Computed values

rev-vdW-DF2 predicts that a sheet of SnGeBi4Te8 (space group C2/m) (1 layer) has an electron affinity (EA) of 4.5 eV.
PET-OMat-S (machine-learned potential) predicts that rhombohedral GaZnPtSr(11-20) surface (space group #160) (10.9 Å film) has an E$_{surf}$ of 0.7 J/m2.
DFT (PBEsol) gives a $\mathrm{Cd_{Ga}}$ center (site 3 of 4) in trigonal AlGa$_2$P$_3$ (space group #156) (1 in 12) a unit cell dimension a of 3.867 Å, a lattice parameter c of 18.93 Å, an average distance from the impurity site to the 4 nearest atoms of 2.492 Å and a relative change in mean atomic volume of 1.013 %.
PBE+D3(BJ) predicts that Ga substituting for Sn (next to 1 Ge and 3 Si) in Sn2GeSi (space group R3m) (1 in 14) has a calculated highest occupied to lowest unoccupied eigenvalue gap of 0.000 eV.
vdW-DF2 predicts that a $\mathrm{In_{Zn}}$ center in B2 ZnLa (1 in 16) (remark: doubtful: it includes the strain energy of another functional's geometry) has an energy of substitution of 0.2 eV.
r2SCAN meta-GGA gives monoclinic VNbTa$_2$Ti$_2$Si$_{12}$ (space group #5) a D$_{calc}$ of 6.183 g/cc, a mean distance to the closest neighbouring atom of 2.538 Å, a unit cell dimension a of 9.434 Å, a unit-cell parameter b of 13.04 Å, a lattice parameter c of 4.734 Å and a conventional-cell β of 120.1 deg.
HSEsol predicts that trigonal In$_3$PAsSb(11-20) surface (space group #156) (6.6 Å film) has an ionization energy of 5.4 eV.
HSEsol predicts that tetragonal NaK$_3$Te$_2$ (space group #115) has a calculated VBM–CBM gap of 2.7 eV.
DFT (PBE) predicts that a neutral $\mathrm{Sn_{Ge}}$ center in trigonal GeSi$_3$C$_3$Sn (space group #156) (32-atom cell) has a DOS within ~0.4 eV of E$_F$ of 0.138 states/eV per atom.
r2SCAN meta-GGA gives tetragonal Nb$_2$TaC$_3$ (space group #139) a DOS within ~0.2 eV of E$_F$ of 0.288 states/eV per atom.
DFT (PBEsol) gives trigonal AlInP$_2$(11-20) surface (space group #156) (10.0 Å film) an E$_{surf}$ of 0.7 J/m2.
r2SCAN meta-GGA predicts that tetragonal Co$_8$Mo$_3$Nb (space group #115) (remark: doubtful: it includes the strain energy of another functional's geometry) has a formation enthalpy of 0.0 eV per atom.